Computed values

PET-OMat-S (machine-learned potential) run on K4CuP2 (space group R-3m) finished: modulus of rigidity (Hill average) = 8.40 GPa, VRH Young's modulus = 21.66 GPa, c11 = 29.77 GPa, c12 = 11.54 GPa, c13 = 8.31 GPa, c33 = 38.67 GPa
MACE-MPA-0 (machine-learned potential) run on YLuPt₂In₄ (space group Amm2) finished: modulus of rigidity (Hill average) = 25.13 GPa, VRH Young's modulus = 68.79 GPa, Voigt-Reuss-Hill Poisson ratio ν_VRH = 0.369, longitudinal acoustic velocity (polycrystalline average) = 3.400 km s⁻¹, aggregate shear-wave velocity VS = 1.551 km s⁻¹, Debye temperature (elastic) = 185.4 K
SevenNet-0 (machine-learned potential) run on Ca₂MgNi₄Ga₃ (space group P-4m2) finished: modulus of rigidity (Hill average) = 15.91 GPa, VRH Young's modulus = 44.61 GPa, c11 = 100.4 GPa, c12 = 55.69 GPa, c13 = 72.07 GPa, c33 = 83.05 GPa
r2SCAN run on CrCu₂ZnN (space group P4/mmm) (remark: doubtful) finished: modulus of rigidity (Hill average) = 58.03 GPa, VRH Young's modulus = 152.7 GPa, c11 = 233.4 GPa, c12 = 85.51 GPa, c13 = 98.16 GPa, c33 = 212.7 GPa
SevenNet-0 (machine-learned potential) run on Mg₂Hg₃Zn₂S₇ (space group R3m) finished: modulus of rigidity (Hill average) = 17.34 GPa, VRH Young's modulus = 46.93 GPa, c11 = 80.27 GPa, c12 = 40.96 GPa, c13 = 36.34 GPa, c33 = 92.63 GPa
MACE-MPA-0 (machine-learned potential) run on CoInAl₄ (space group Pm) finished: modulus of rigidity (Hill average) = 26.98 GPa, VRH Young's modulus = 70.51 GPa, Voigt-Reuss-Hill Poisson ratio ν_VRH = 0.307, longitudinal acoustic velocity (polycrystalline average) = 4.637 km s⁻¹, aggregate shear-wave velocity VS = 2.448 km s⁻¹, Debye temperature (elastic) = 314.9 K
MACE-MPA-0 (machine-learned potential) run on Zn₂AsN₃ (space group Cmc2₁) finished: modulus of rigidity (Hill average) = 68.20 GPa, VRH Young's modulus = 175.3 GPa, Voigt-Reuss-Hill Poisson ratio ν_VRH = 0.285, longitudinal acoustic velocity (polycrystalline average) = 6.311 km s⁻¹, aggregate shear-wave velocity VS = 3.459 km s⁻¹, Debye temperature (elastic) = 501.1 K
WC run on spinel CdGa₂O₄ (space group Fd-3m), at 4 GPa finished: modulus of rigidity (Hill average) = 50.98 GPa, VRH Young's modulus = 140.1 GPa, c11 = 217.8 GPa, c12 = 168.8 GPa, c44 = 82.90 GPa
PET-MAD-S 1.6 (machine-learned potential) run on Ag₃NbS₃Te (space group R3m) finished: modulus of rigidity (Hill average) = 10.08 GPa, VRH Young's modulus = 25.76 GPa, c11 = 39.97 GPa, c12 = 14.22 GPa, c13 = 13.46 GPa, c33 = 21.14 GPa
PBEsol run on NaLiMnS₂ (space group Cm) finished: modulus of rigidity (Hill average) = 22.93 GPa, VRH Young's modulus = 57.85 GPa, maximum atom-resolved spin moment = 3.929 Bohr magnetons, Voigt-Reuss-Hill Poisson ratio ν_VRH = 0.261, longitudinal acoustic velocity (polycrystalline average) = 5.093 km s⁻¹, aggregate shear-wave velocity VS = 2.895 km s⁻¹
rVV10 run on C12H12Cl4N2Ni (space group P-1) finished: modulus of rigidity (Hill average) = 6.40 GPa, VRH Young's modulus = 17.41 GPa, Voigt-Reuss-Hill Poisson ratio ν_VRH = 0.361
PET-MAD-S 1.6 (machine-learned potential) run on Rh₅Sn₃ (space group Cmmm) finished: modulus of rigidity (Hill average) = 63.38 GPa, VRH Young's modulus = 168.2 GPa, Voigt-Reuss-Hill Poisson ratio ν_VRH = 0.327, longitudinal acoustic velocity (polycrystalline average) = 4.667 km s⁻¹, aggregate shear-wave velocity VS = 2.367 km s⁻¹, Debye temperature (elastic) = 313.6 K
SevenNet-l3i5 (machine-learned potential) run on Ta₅WRu₆ (space group Immm) finished: modulus of rigidity (Hill average) = 32.84 GPa, VRH Young's modulus = 94.42 GPa, Voigt-Reuss-Hill Poisson ratio ν_VRH = 0.438, longitudinal acoustic velocity (polycrystalline average) = 4.507 km s⁻¹, aggregate shear-wave velocity VS = 1.501 km s⁻¹, Debye temperature (elastic) = 201.4 K
PET-MAD-S 1.6 (machine-learned potential) run on Ba₂CaMgCd₂Sb₂As₂ (space group Cm) finished: modulus of rigidity (Hill average) = 20.95 GPa, VRH Young's modulus = 53.61 GPa, Voigt-Reuss-Hill Poisson ratio ν_VRH = 0.280, longitudinal acoustic velocity (polycrystalline average) = 3.575 km s⁻¹, aggregate shear-wave velocity VS = 1.978 km s⁻¹, Debye temperature (elastic) = 211.9 K
vdW-DF3-opt2 run on TiPtPb (space group F-43m) finished: modulus of rigidity (Hill average) = 43.52 GPa, VRH Young's modulus = 117.5 GPa, c11 = 180.0 GPa, c12 = 106.2 GPa, c44 = 48.59 GPa
PBEsol run on InAl₅As₃Bi₃ (space group P3m1), on the lattice of InAl5As3Sb3 finished: modulus of rigidity (Hill average) = 26.16 GPa, VRH Young's modulus = 68.91 GPa, c11 = 101.9 GPa, c12 = 46.98 GPa, c13 = 38.39 GPa, c33 = 113.2 GPa